We ran r²SCAN on CdSn2ZnTe4 (C2/m) and found that its volume per atom is 28.8 Å3/atom.